Calculated properties

Crystal  Space group  Case  Theory  Remark  Energy of H2's fragments side by side in r2SCAN [eV]
GaOY3  Pnma, No. 62  (1 0 0) slab  r²SCAN  on (100), next to Y  -2.01
Ga2Mg7Pd2  C2/m, No. 12  (1 1 -1) slab  r²SCAN  on (11−1), next to Mg and Pd  -0.53
Ba2La2O5  Pbam, No. 55  (1 0 0) slab  r²SCAN  on (100), next to La and O  -0.62
Mg3RuO6  R-3  (10-11) surface  r²SCAN  on the MgO side of (10−11), next to O  -5.02